DFT results

crystal  system  functional  remark  transition level above valence band of 3C-SiC (0/-1) [eV]
Si dangling-bond site (neighbours: two C, one O) near the SiO2-on-3C-SiC(001) interface  0.8 Å into the 3C-SiC from interface 1  r²SCAN  one site in one model; one charge is only metastable; the same calculation in HSE06 failed its lab check  2.30